crystal & system & functional & remark & ⁷¹Ga QCC (C_Q) [MHz] \\
\hline
amorphous In-Ga oxide (In:Ga = 1:5) & Ga atom (bonded to 4 O; 3.31 Å from the defect) at interstitial H (charge +1; as a hydroxyl; nearest metals Ga at 2.4 Å, Ga at 2.5 Å, In at 2.5 Å, Ga at 2.7 Å and Ga at 3.3 Å) & LAK on r²SCAN geometries & such values missed their lab check; a learned potential made the glass & 16.3 \\